We ran PET-MAD, by classical dynamics on cryolite (sodium aluminum hexafluoride) (element: Na, temperature: 600, vacancies: 2) and found that its Na diffusion activation energy Ea (2% of Na sites vacant, MD with a universal MLIP) is 0.56 eV.